DFT results

compound & space group & case & functional & cell volume per atom [A^3/atom] \\
\hline
ordered Mg0.5Hg0.5O & R-3m, rhombohedral & -1.2% [0001] uniaxial strain & vdW-DF-C09 & 13.4 \\
Ba3Ti2O6 & I4/mmm, tetragonal & - & HSE06 & 15.6 \\